Simulation summary

When rhombohedral Zr3ON (space group R-3, rhombohedral) (gap: HSE06, wavelength: 193, period: 100, width: 30, height: 150) is calculated with Meep, on r2SCAN, the wire-grid extinction ratio (ER) at λ = 193 nm is 20.5 dB and the transmittance of the wire-grid polariser at a wavelength of 193 nm is 27 %.

When orthorhombic GeH4 (space group P212121, orthorhombic) is calculated with HSE06+D3, the total magnetic moment per atom is 0.00 Bohr magnetons per atom.

We ran r2SCAN+rVV10 on the (001) surface of Hf2ZnN (space group Cmcm) and found that its work function is 3.61 eV.

We ran G₀W₀@r2SCAN on orthorhombic Ti3V (space group Cmcm, orthorhombic) and found that its G0W0 quasiparticle lifetime of electrons 2 eV above the Fermi level is 4.5 fs, its inelastic mean free path of electrons at 2 eV from one-shot GW is 0.8 nm, its inelastic mean free path of electrons at 5 eV from one-shot GW is 0.4 nm, its inelastic lifetime τ of 2 eV holes in the G0W0 approximation is 2.2 fs and its G0W0 hole inelastic mean free path at 2 eV is 0.6 nm.

When MgTi2O5 (space group Cmcm) (temperature: 300) is calculated with Boltzmann equation in PET-MAD, on a structure that the potential relaxed and DFT didn't, the directionally averaged lattice contribution to the thermal conductivity at 300 K (MLFF + BTE) is 8.01 W m⁻¹ K⁻¹, the phonon thermal conductivity in the direction of highest conductivity at 300 K from Boltzmann transport calculations with an ML potential is 9.73 W m⁻¹ K⁻¹, the LTC in the most thermally resistive direction at 300 K from the phonon Boltzmann equation with MLIP force constants is 6.66 W m⁻¹ K⁻¹, the MLIP-based Boltzmann-transport lattice thermal conductivity anisotropy (highest/lowest direction) at 300 K is 1.46, the average isotopically pure lattice thermal conductivity at 300 K (BTE, machine-learning potential) is 8.04 W m⁻¹ K⁻¹ and the MLIP-predicted mean relative line width of the phonon modes at 300 K from the Peierls-Boltzmann equation is 3.48 %.

We ran DFT-r2SCAN on tetragonal Zr4CuZn (space group P4/mcc, tetragonal) and found that its B0 is 109 GPa.

We ran DFT-r2SCAN on V5Ga2C3 (space group R-3m) and found that its transport spin polarisation Pt (negative for minority spin) is 0.00 %, its ωp,min over all directions is 1.40 eV, its ωp (maximum over directions) is 4.17 eV, its bulk resistivity times mean free path, ρ0λ is 14.7 10⁻¹⁶ Ω m², its ρ0λ along the optimal transport axis is 10.6 10⁻¹⁶ Ω m² and its worst-axis ρλ product is 66.6 10⁻¹⁶ Ω m².

When tetragonal KAg4In8 (space group I4/mmm, tetragonal) is calculated with DFT-r2SCAN, the total magnetic moment per atom is 0.00 Bohr magnetons per atom.

When rhombohedral Ba4CaMn2MoO12 (space group R3m, rhombohedral) is calculated with r2SCAN+U (remark: without scattering by spins), the lattice thermal conductivity along the a axis at 300 K from the Boltzmann transport equation with r2SCAN+U is 1.20 W m⁻¹ K⁻¹, the r2SCAN+U phonon thermal conductivity in the b direction at 300 K from the Boltzmann transport equation is 1.20 W m⁻¹ K⁻¹, the phonon thermal conductivity in the c direction at 300 K from the BTE with r2SCAN+U force constants is 1.23 W m⁻¹ K⁻¹, the largest eigenvalue of κ_lat (r2SCAN+U, phonon BTE, T = 300 K) is 1.23 W m⁻¹ K⁻¹ and the average κL at 300 K without isotope scattering (r2SCAN+U, phonon BTE) is 1.22 W m⁻¹ K⁻¹.

When monoclinic Mn4H7 (space group P21/m, monoclinic) (temperature: 300, grain: 20) is calculated with r2SCAN+rVV10 (remark: without scattering by spins), the highest principal lattice thermal conductivity (LTC) at 300 K from an r2SCAN phonon BTE calculation is 4.11 W m⁻¹ K⁻¹, the lattice contribution to the thermal conductivity at 300 K (directional average, single isotope per element, r2SCAN + BTE) is 3.74 W m⁻¹ K⁻¹, the κph,a (300 K, r2SCAN BTE) is 3.32 W m⁻¹ K⁻¹, the lattice contribution to the thermal conductivity along b at 300 K (Boltzmann transport, r2SCAN meta-GGA) is 4.11 W m⁻¹ K⁻¹ and the c-axis κ_lat at 300 K from first-principles Boltzmann transport (r²SCAN) is 3.65 W m⁻¹ K⁻¹.

When monoclinic CuMnGaS3 (space group Cm, monoclinic) is calculated with DFT-r2SCAN, the density ρ is 4.03 g cm⁻³, the energy above the convex hull of competing phases is 23 meV per atom and the energy of cohesion is 3.96 eV atom⁻¹.

We ran DFT-HSE06 on orthorhombic Mg2ZnTe3 (space group Cmc21, orthorhombic) and found that its average volume per atom is 32.2 Å³/atom.

We ran linear response in r2SCAN on Sn2Se3 (space group P-3m1) and found that its EPC constant λ calculated with r2SCAN is 0.74.

We ran HSE06 with spin-orbit coupling on CuAu-ordered Ga2SbAs (space group P-4m2, tetragonal) and found that its calculated energy gap is 0.46 eV. As measured, GaAs0.5Sb0.5 (alloy, F-43m) has a band gap of 0.81 eV.

We ran a model fitted to full electron-phonon transport (PBEsol, on bands fitted to HSE06's) on ErZnAsO (space group P4/nmm) and found that its maximum n-type power factor (direction-averaged, from a model fitted to full matrix elements) is 4.1 μW/(cm K²).

When monoclinic Sc6CN2 (space group C2/m, monoclinic) is calculated with DFT-r2SCAN, the minimum over directions of the phonon-limited resistivity ρ at 300 K (r2SCAN, with SOC correction if any) is 20.09 μΩ cm.